At the GFN1-xTB (tight binding) level, RhCu7 [P2/m] (remark: doubtful: it relaxed to a cell whose proportions differ from the given one's by over 8%) shows an average volume per atom of 13.9 Å³/atom.
At the r2SCAN meta-GGA level, Mn₃Al₂B₂ [Cmmm] (spins ferromagnetic) (remark: doubtful) shows an average volume per atom of 10.3 Å³/atom.
At the DFT-LDA level, NbPd [P4/mmm] shows an average volume per atom of 15.4 Å³/atom.
At the HSE06 hybrid DFT level, BeCaO2 [I-42d] (+1% biaxial strain in the (001) plane) shows an average volume per atom of 10.2 Å³/atom.
According to r2SCAN meta-GGA, In₆Se₅ [C2/m] has an average volume per atom of 26.5 Å³/atom.
At the SevenNet-l3i5 (machine-learned potential) level, Li₃SbS₄ [I4/mmm] (at 3 GPa) shows an average volume per atom of 16.9 Å³/atom.
According to r2SCAN+rVV10, TiNi₅ [Cmmm] (-1.5% biaxial strain in the (001) plane) has an average volume per atom of 10.8 Å³/atom.
According to rev-vdW-DF2, Mo₃S₂Te₄ [P3m1] has an average volume per atom of 22.6 Å³/atom.
At the DFT (PBEsol) level, CsRbNa₂Cd₂O₄ [C2] (+1.2% biaxial strain in the (001) plane) shows an average volume per atom of 18.6 Å³/atom.
According to DFT (PBEsol), Hf₃GeN [Cmcm] (-0.8% biaxial strain in the (100) plane) has an average volume per atom of 15.7 Å³/atom.
According to DFT (PBEsol), TiMo2Ge2 [P4/mbm] has an average volume per atom of 15.2 Å³/atom.
According to MACE-MPA-0 (machine-learned potential), Sr₂SiCN₄ [C2/m] (-0.8% biaxial strain in the (001) plane) has an average volume per atom of 19.0 Å³/atom.